DFT results

Formula, Method, Result
"Al for Si in plane 1 (site 5, with 1 Ti and 4 Si as neighbours) at a contact of amorphous Ti0.50Si0.50 on Si, wide sample 6", "a tunnelling model on r2SCAN (our DFT code, on VASP's structure)", log₁₀ of contact resistivity ρc in Ω-cm² -9.01
"In for Si in plane 1 (site 1, with 2 Ge and 2 Si as neighbours) at a contact of amorphous Ti0.50(Si,Ge)0.50 on Si0.5Ge0.5, sample 7", "PET-MAD (a learned potential, unrelaxed)", segregation energy with respect to a bulk site -0.121 eV
insertion of GeH2 into the H3Si–GeH3 bond, "CCSD(T) (PySCF, jul-cc-pV(D+d)Z)", activation barrier for insertion 25.40 kJ mol⁻¹; ΔE_rxn -168.60 kJ mol⁻¹; S–T gap of the attacking species 103.64 kJ mol⁻¹
"C making the Si(0)-Si(+3)-O diffusion jump at the (110)-oriented Si/SiO2 boundary subjected to -7.0% strain (structural model A, entry no. 8: 2.34 Å Si-Si bond, 134° Si-O-Si angle)", "r2SCAN (VASP, relaxed, arrangements: 3)", formation energy with respect to the atom in crystalline silicon 1.58 eV; energy after the jump minus energy before 2.86 eV
atomic oxygen on a +1% strained W(110) surface, PET-MAD (a learned potential), energy of adsorption of oxygen at 1/4 ML surface coverage -4.85 eV; differential O adsorption energy from 1/4 to 1/2 ML -5.01 eV; E_ads(O) from 1/2 to 1 ML -4.40 eV; perpendicular stretch frequency ν⊥ of O adatoms at 1/4 ML 494 cm^-1
"Se substituting for Si in plane 2 (site 1, 4 Si neighbors) at the a-Ti0.50Si0.50/Si interface, sample 21", "r2SCAN (our DFT code, unrelaxed)", segregation energy with respect to a bulk site -1.13 eV; electron Schottky barrier shift ΔφBn -0.721 eV
Ru grain boundary on (20-21) with interstitial hole 2 occupied by C, r2SCAN meta-GGA, segregation energy normalized by the number of defects -1.16 eV; GB expansion eGB 0.278 Å
"Ga hopping along S(for O)-Sc(for Si⁴⁺)-O at a Si(110)/SiO2 interface, model C (around 1: Si-O-Si 123° and 144°)", PET-MAD (a learned potential), energy after the jump minus energy before -0.347 eV; migration energy 0.691 eV